Computed values

Co3In2Ge [Cmmm, orthorhombic] by DFT (LDA) → formation energy 0.0 eV per atom
MoRu3Co2 [P-6m2] by SevenNet-0 (machine-learned potential) → formation energy 0.1 eV per atom